DFT results

compound	space group	system	functional	result
PbZrO₄	No. 13	-	HSE06 with spin-orbit coupling	calculated energy gap 3.4 eV
Nb3Ir	Pm-3n	(310) surface	r2SCAN	WF 4.1 eV